First-principles data

According to hybrid DFT (HSE06), HfTaNbC3 (#107) has an average DOS within approximately ±0.2 eV of the Fermi level of 0.262 states/eV per atom.
When unstrained Mn3Si (DO3, Fm-3m) is measured, the ordered moment is 1.72 μB (for Mn, B site). According to vdW-DF2, trimanganese silicide (#194) (lattice fixed to that of Mn3Ge) has an average DOS within approximately ±0.2 eV of the Fermi level of 1.096 states/eV per atom, a spin polarisation near the Fermi level of 14.06 % and a largest local magnetic moment (spin contribution) of 1.623 μB.
According to DFT (r2SCAN), LaNiAs (#194) has an average DOS within approximately ±0.2 eV of the Fermi level of 0.374 states/eV per atom.
At the PBEsol+SOC level, SnSeTe (#12) (lattice fixed to that of PtSeTe) shows an average DOS within approximately ±0.2 eV of the Fermi level of 0.326 states/eV per atom.
According to DFT (r2SCAN), YHfPdCu (F-43m) has an average DOS within approximately ±0.2 eV of the Fermi level of 0.685 states/eV per atom, an average Fermi velocity of 3.905 10⁵ m/s, a ħω_p (directional average) of 4.356 eV and a ρ × λ (directional average) of 12.71 10⁻¹⁶ Ω m².
At the DFT (LDA) level, MoSn2 (#140) shows an average DOS within approximately ±0.2 eV of the Fermi level of 0.478 states/eV per atom.
At the DFT-PBEsol level, A15 Zr3Sn (Pm-3n) shows an average DOS within approximately ±0.2 eV of the Fermi level of 1.380 states/eV per atom.
At the DFT (LDA) level, InGa2AsSb2 (#156) (-2.4% (0001) biaxial strain) shows an average DOS within approximately ±0.2 eV of the Fermi level of 0.104 states/eV per atom, a strain energy E_s of 11.99 meV per atom and a half-trace of the in-plane stress tensor (compression negative) of -2.851 GPa.
According to DFT (r2SCAN), Co2GaBiO6 (#146) (remark: not the ground state) has an average DOS within approximately ±0.2 eV of the Fermi level of 0.355 states/eV per atom, a spin polarisation near the Fermi level of 9.83 % and a largest local magnetic moment (spin contribution) of 2.663 μB.
According to HISS, SrAuSn (P4/nmm) (on the lattice of SrRhSn) has an average DOS within approximately ±0.2 eV of the Fermi level of 0.465 states/eV per atom.
According to DFT-PBEsol, AgAl7 (#47) has an average DOS within approximately ±0.2 eV of the Fermi level of 0.404 states/eV per atom.
According to DFT-PBEsol, Ti2Pt2NiCuAl2 (#115) (uniaxial strain ∥ [001]: -2%) has an average DOS within approximately ±0.2 eV of the Fermi level of 0.643 states/eV per atom, a strain energy E_s of 0.593 meV per atom and a uniaxial tensile stress (negative in compression) of -0.643 GPa.
According to DFT (r2SCAN), Sr2PtRh3 (R-3m) has an average DOS within approximately ±0.2 eV of the Fermi level of 0.815 states/eV per atom, a ħω_p (directional average) of 4.407 eV, a bare in-plane plasma frequency ω_p,ab of 4.424 eV, a Drude plasma energy ħω_p along the c axis of 4.374 eV, a ρ × λ (directional average) of 12.85 10⁻¹⁶ Ω m² and a basal-plane resistivity scaling figure of merit (ρ_0λ) of 12.80 10⁻¹⁶ Ω m².
According to MN12-L, CaAg2La (#225) has an average DOS within approximately ±0.2 eV of the Fermi level of 0.747 states/eV per atom and an average Fermi velocity of 4.372 10⁵ m/s.
At the DFT-PBEsol level, Sr2Ag3In (Cm) shows an average DOS within approximately ±0.2 eV of the Fermi level of 0.596 states/eV per atom, a G_H of 16.06 GPa, a Young's modulus (Voigt–Reuss–Hill average) of 43.30 GPa, a Poisson's ratio ν_H in the Hill approximation of 0.348, a polycrystalline longitudinal sound velocity of 3.218 km s⁻¹ and a transverse acoustic velocity v_T in polycrystalline form of 1.553 km s⁻¹.
According to PBEsol+D3, CuSiSO2 (#26) (at 2 GPa) has an average DOS within approximately ±0.2 eV of the Fermi level of 0.449 states/eV per atom.
At the PBEsol+SOC level, TiRhAg2 (I4/mmm) (at 1.5 GPa) shows an average DOS within approximately ±0.2 eV of the Fermi level of 0.418 states/eV per atom and an average Fermi velocity of 4.024 10⁵ m/s.
According to MS-B86bl, MgScSn2 (#123) has an average DOS within approximately ±0.2 eV of the Fermi level of 0.519 states/eV per atom.
At the SCAN level, YScCu2Ge2 (P3m1) (on the lattice of YScAu2Ge2) shows an average DOS within approximately ±0.2 eV of the Fermi level of 0.175 states/eV per atom.
At the r²SCAN+rVV10 level, YFe2Ga2C (#123) shows an average DOS within approximately ±0.2 eV of the Fermi level of 0.487 states/eV per atom.
At the TM level, LuO3 (#63) (-2% (001) biaxial strain) shows an average DOS within approximately ±0.2 eV of the Fermi level of 1.040 states/eV per atom.
At the DFT (r2SCAN) level, CaPtGaAl2 (I4mm) shows an average DOS within approximately ±0.2 eV of the Fermi level of 0.376 states/eV per atom, a ħω_p (directional average) of 5.842 eV, a bare in-plane plasma frequency ω_p,ab of 5.724 eV, a Drude plasma energy ħω_p along the c axis of 6.071 eV, a ρ × λ (directional average) of 12.01 10⁻¹⁶ Ω m² and a basal-plane resistivity scaling figure of merit (ρ_0λ) of 11.87 10⁻¹⁶ Ω m².
According to DFT (r2SCAN), Ti3Ir2CoAl3 (#189) has an average DOS within approximately ±0.2 eV of the Fermi level of 0.431 states/eV per atom, a spin polarisation near the Fermi level of 12.51 % and a largest local magnetic moment (spin contribution) of 0.711 μB.
At the BLYP level, ScZrRhCu (#216) (+2.25% (001) biaxial strain) shows an average DOS within approximately ±0.2 eV of the Fermi level of 0.786 states/eV per atom and an average Fermi velocity of 3.702 10⁵ m/s.